DFT results

Task: estimate the r²SCAN+rVV10 with HSE06 band edges result for a Te_Cd center in tetragonal ordered Cd₀.₅Zn₀.₅Te [P-4m2, #115].
Answer: no. of unpaired e⁻ (charge +2) 0.00, no. of unpaired e⁻ (charge +1) 1, no. of unpaired e⁻ (charge 0) 0.00, no. of unpaired e⁻ (charge -1) 1 and no. of unpaired e⁻ (charge -2) 0.00

Q: What does r²SCAN give for the (101) surface plane of tetragonal SrZnSbF [P4/nmm, #129] (top layer Sb, then ZnF)?
A: The Δz of surface Sb (positive away from the slab center) is 0.15 angstrom.

Q: What does r²SCAN+rVV10 give for the (001) surface plane of triclinic Pb₂HgCrO₆ [P-1, #2] (top layer O, then PbO, from the bulk band edges)?
A: The ionization energy is 6.57 eV.

Task: estimate the r²SCAN result for the (11-21) surface plane of hexagonal ErZnTl [P6₃/mmc, #194] (top layer Er, then ZnTl and, on the other side, top layer ZnTl, then Er).
Answer: avg. surface energy γ_s 1.17 J m-2 and average isotropic surface stress (positive = tensile) 1.4 N/m

Task: estimate the r²SCAN result for the (V_Sb–Hᵢ) defect complex in zinc blende gallium antimonide (remark: v_Sb–H_i(-1) can rearrange into a lower defect; v_Sb–H_i can rearrange into a lower defect).
Answer: (0/-1) level relative to the valence band maximum 0.45 eV

Task: estimate the r²SCAN+rVV10 result for rock-salt BaS [Fm-3m].
Answer: first-neighbor distance r(Ba–S) 3.20 angstrom

Task: estimate the r²SCAN+rVV10 with HSE06 band edges result for a N_S center in orthorhombic ordered Hg₀.₅Cd₀.₅S [Pmn2₁, #31] (site 2a at 0 0.42 0.12, in the growth that favours it most).
Answer: energy of formation for net charge +3 with the electron chemical potential at the VBM 3.26 eV, energy of formation for net charge +2 with the electron chemical potential at the VBM 3.38 eV and energy of formation for net charge -1 with the electron chemical potential at the VBM 4.67 eV

Task: estimate the HSE result for the (10-10) surface plane of trigonal Ba₃ZrSn₂O₉ [P-3m1, #164] (top layer half a layer of O, then BaSnO, 2 O and BaZrO, from the bulk band edges).
Answer: electron affinity (EA) 2.70 eV

Task: estimate the r²SCAN+rVV10 result for the (001) surface of Ba5TeSe4 [Immm] (ending in half a plane of BaTe over Se, from the bulk band edges).
Answer: ionization energy 4.99 eV

Q: What does r²SCAN give for the (001) surface plane of orthorhombic ordered YGe₀.₂₅Si₀.₇₅ [Pmm2, #25] (top layer Y, then Si, Si, Y, Y and Ge)?
A: The work function Φ is 2.29 eV.

Task: estimate the r²SCAN result for the (11-23) surface plane of rhombohedral Ba₂Zr₇O₁₆ [R-3, #148] (top layer 2 O, then 3 O, from the bulk band edges).
Answer: ionization energy 6.49 eV

Q: What does r²SCAN+rVV10 give for the (11-20) surface plane of trigonal ordered ZnTe₀.₈Se₀.₂ [P3m1, #156] (top layer Zn₅Te₄Se, then Zn₅Te₄Se)?
A: The Δz of surface Se (positive away from the slab center) is -0.29 angstrom.

Task: estimate the r²SCAN result for the (001) surface plane of orthorhombic GdGa [Cmcm, #63] (top layer GdGa, then GdGa).
Answer: mean in-plane tensile surface stress 1.1 N/m

Q: What does r²SCAN give for the (010) surface plane of monoclinic Ba₃SrRu₂O₉ [C2/c, #15] (top layer half a layer of Ba₂Sr₂, then O)?
A: The site-projected magnetic moment of the outermost Ru atoms is 1.44 μB.

Q: What does HSE give for the (010) surface plane of orthorhombic CsDyZnSe₃ [Cmcm, #63] (top layer Cs, then 2 Se, from the bulk band edges) (remark: 4f levels left out)?
A: The ionization energy is 3.37 eV.

Q: What does HSE give for a V_Te center in monoclinic Cu₂Al₂TeSe₃ [C2, #5]?
A: The (+2/0) level relative to the valence band maximum is 0.49 eV, the (+2/0) level's depth below the conduction band minimum is 1.60 eV, the (0/-1) level relative to the valence band maximum is 1.51 eV, the (0/-1) level's depth below the conduction band minimum is 0.58 eV, the (-1/-2) level relative to the valence band maximum is 1.77 eV and the (-1/-2) level's depth below the conduction band minimum is 0.32 eV.

Q: What does r²SCAN give for a V_Cu⁰ center in cubic Cu₇Al [Fm-3m, #225] (site 4a at 0 0 0, Cu-rich)?
A: The ΔE_f without atomic relaxation is 1.06 eV and the change in total magnetization is 0.0 μB.

Task: estimate the r²SCAN result for Mg on Hf's site next to interstitial Cu in monoclinic HfO2 [P21/c].
Answer: binding energy E_b for Mg_Hf⁻¹ + Cuᵢ⁺² ⇌ (Mg_Hf–Cuᵢ)⁺¹ (energy released on pairing) 2.33 eV, binding energy E_b for Mg_Hf⁻² + Cuᵢ⁺² ⇌ (Mg_Hf–Cuᵢ)⁰ (energy released on pairing) 1.85 eV, binding energy E_b for Mg_Hf⁻² + Cuᵢ⁺¹ ⇌ (Mg_Hf–Cuᵢ)⁻¹ (energy released on pairing) 1.12 eV and binding energy E_b for Mg_Hf⁻² + Cuᵢ⁻¹ ⇌ (Mg_Hf–Cuᵢ)⁻³ (energy released on pairing) 0.21 eV

Q: What does r²SCAN give for tetragonal Sr₂Mn₃Sb₂O₂ [I4/mmm, #139]?
A: The volume per atom is 19.9 Å3/atom.

Q: What does HSE give for the (010) surface plane of monoclinic ordered Mg₀.₂₅Zn₀.₇₅S [Pm, #6] (top layer Zn₂S₂, then MgZnS₂, from the bulk band edges)?
A: The ionization energy is 7.03 eV.

Task: estimate the r²SCAN result for the (010) surface plane of orthorhombic LaMg₂Ni [Cmcm, #63] (top layer La, then 2 Mg).
Answer: mean in-plane tensile surface stress 1.3 N/m

Task: estimate the r²SCAN result for the (101) surface plane of stannite Cu₂CoSiS₄ (top layer half a layer of Co, then S, from the bulk band edges).
Answer: ionization energy 5.71 eV

Q: What does r²SCAN give for the (10-10) surface of Zr3Pd2PtIn3 [P-62m] (ending in half a plane of ZrPtIn over In)?
A: The Δz of surface Zr (positive away from the slab center) is -0.39 angstrom, the Δz of surface In (positive away from the slab center) is 0.41 angstrom and the Δz of surface Pt (positive away from the slab center) is -0.28 angstrom.

Task: estimate the r²SCAN result for the (100) surface plane of tetragonal La₂Pd₃AuSn₄ [P-4m2, #115] (top layer LaPd₂Sn₂, then LaPdAuSn₂ and, on the other side, top layer LaPdAuSn₂, then LaPd₂Sn₂).
Answer: avg. surface energy γ_s 1.02 J m-2 and average isotropic surface stress (positive = tensile) 2.0 N/m